Computed values

With DFT-r2SCAN, we obtain for the Zr adatom on the Si/Zr-terminated C49-ZrSi2(001) surface (ideal cut) (remark: not checked against measurements; its lowest form is Zr on Si's site plus Si adatom; a lower path may exist; uses lower magnetic states in which it wasn't relaxed; this ideal face wouldn't be stable in equilibrium) a Vineyard prefactor for hopping across [100] of 10 THz and an abs(ν‡), imaginary mode at the transition state, across [100] of 2.3 THz. Calculations on electron-impact ion-pair formation from gas-phase SnF2Cl2 giving SnFCl2⁺ and F⁻ with B2GP-PLYP-D3(BJ)//ωB97X-D3(BJ) (remark: not checked against measurements) yield a reaction threshold energy from thermochemistry at 0 K of 10.25 eV.